[hybrid DFT (HSE06)] KMn4SbSe3 [I4mm]: calculated bandgap energy = 0.00 eV